Simulation summary

- Sc$_4$Rh$_2$CuZn(10$\bar{1}$0) surface in No. 166, 3.9 Å film: MACE-MPA-0 (machine-learned potential) surface energy per unit area 1.29 J/m²
- ScRhCu$_2$(100) surface in No. 139, 7.3 Å film: HSEsol (remark: doubtful: it includes the strain energy of another functional's geometry) surface energy per unit area 1.96 J/m²
- Ti$_3$TaAl$_2$C$_2$(11$\bar{2}$0) surface in No. 156, 4.6 Å film: HSE06 (remark: doubtful: it includes the strain energy of another functional's geometry) surface energy per unit area 2.79 J/m²
- Au2AgZn in P4/mmm, (110) surface, 8.5 Å film: PET-MAD-S 1.6 (machine-learned potential) surface energy per unit area 0.98 J/m²
- Mg$_2$PdAu$_6$(010) surface in No. 12, 3.9 Å film: PET-OMat-S (machine-learned potential) surface energy per unit area 1.03 J/m²
- CrRh in P4/mmm, (110) surface, 7.4 Å film: r2SCAN (remark: doubtful: the reference from which the result counts may be unsound) surface energy per unit area 1.72 J/m²
- B2 ScZn(110) surface, 11.7 Å film: HSE06 (remark: doubtful: it includes the strain energy of another functional's geometry) surface energy per unit area 1.46 J/m²
- Mg$_7$In$_2$(10$\bar{1}$1) surface in No. 162, 8.1 Å film: PBEsol surface energy per unit area 0.72 J/m²
- Rb$_2$NbO$_3$F(100) surface in No. 107, 8.0 Å film: r2SCAN surface energy per unit area 0.53 J/m²
- W$_5$Mo(100) surface in No. 12, 4.7 Å film: PET-OMAD-S (machine-learned potential) surface energy per unit area 4.24 J/m²
- Cr$_3$N(11$\bar{2}$0) surface in No. 182, 11.5 Å film: HSE06 (remark: doubtful: it includes the strain energy of another functional's geometry) surface energy per unit area 2.74 J/m²
- Nb$_6$VPt(100) surface in No. 139, 11.4 Å film: r2SCAN+SOC (remark: doubtful: it includes the strain energy of another functional's geometry) surface energy per unit area 2.31 J/m²
- La$_2$Pt$_2$Au(100) surface in No. 127, 11.5 Å film: PET-OMAD-S (machine-learned potential) surface energy per unit area 1.03 J/m²
- nickel monosilicide(110) surface in No. 123, 9.2 Å film: PBEsol surface energy per unit area 1.21 J/m²
- Ca$_2$Pd$_3$Sb(10$\bar{1}$0) surface in No. 194, 9.7 Å film: r2SCAN+SOC (remark: doubtful: it includes the strain energy of another functional's geometry) surface energy per unit area 1.05 J/m²
- Al12Si in Im-3, (001) surface, 11.4 Å film: r2SCAN surface energy per unit area 0.94 J/m²